First-principles data

HSE06 run on Sc5Hf3O9N3 (R-3) finished: formation enthalpy = -3.20 eV/atom
the study of a defect (r2SCAN, against HSE06's band edges) run on Li3La4ZnSbO4Te3 (#8), lanthanum-site calcium (Ca(La)) finished: defect formation energy E_f (E_F at midgap, most favorable chemical potentials) = -0.06 eV
r²SCAN run on Sc3SiTe2 (#12) finished: ρ = 4.84 g/cm^3, decomposition energy ΔE_d (compound minus competing phases) = 3 meV per atom, cohesion energy = 4.75 eV/atom, total DOS at the Fermi energy = 0.43 per eV per atom
band alignment in G0W0 (on r2SCAN's bands) run on KNa3Ga4Te8 (P21), (11-1) surface, against: water (remark: from the mean of two faces 1.2 eV apart; about 0.3 eV less on a face of like energy) finished: G0W0 driving force for photocatalytic hydrogen evolution at pH 7 = 0.65 eV, G0W0 min(HER margin, OER margin) at pH = 7 = 0.65 eV
GGA-PBEsol run on Mg2V5B12 (R-3m) finished: magnetic moment per atom = 0.00 μB per atom
r²SCAN run on Cs2Rb2BaSrTh2O8 (#28) finished: formation enthalpy = -2.78 eV/atom
r²SCAN run on HfSnO4 (#10) finished: ρ = 8.11 g/cm^3, decomposition energy ΔE_d (compound minus competing phases) = 22 meV per atom, cohesion energy = 6.31 eV/atom
r²SCAN run on Sc6V26C27 (#221) finished: formation enthalpy = -0.55 eV/atom